Calculations on Y3Mg3CuGaAl in P-6 with r²SCAN yield a mean atoms-in-molecules (AIM) basin volume for Y of 18.4 Å3, a mean atoms-in-molecules (AIM) basin volume for Mg of 8.7 Å3, a mean atoms-in-molecules (AIM) basin volume for Cu of 41.3 Å3, a mean atoms-in-molecules (AIM) basin volume for Ga of 38.5 Å3 and a mean atoms-in-molecules (AIM) basin volume for Al of 41.0 Å3.
Calculations on Sr7CaCo2Fe6O24 in Amm2 with r2SCAN+U yield a V/N of 11.3 Å^3/atom.
Calculations on CaRh3 in C2/m with r²SCAN yield a reflectivity (450 nm) of 63 %, a reflectivity (550 nm) of 67 %, a reflectivity (633 nm) of 69 % and a reflectivity (650 nm) of 69 %.
Calculations on CsRbPb2F6 in Amm2 with r²SCAN yield an electron effective mass of 0.68 m_0.